{"compound": "scission of surface-bound CH₃NH into surface-bound CH₃ and NH on Mo(110)", "method": "harmonic transition-state theory on RPBE//rev-vdW-DF2", "log10 of the forward rate coefficient in s⁻¹ at 200 °C": -0.1, "log10 of the forward rate coefficient in s⁻¹ at 300 °C": 2.2, "log10 of the forward rate coefficient in s⁻¹ at 400 °C": 3.9, "log10 of the reverse rate constant in s⁻¹ at 300 °C, per site at unit coverages": -8.6}